With SevenNet-0 (machine-learned potential), we obtain for Y3O (P6_322) a volume of 23.0 Å³ per atom.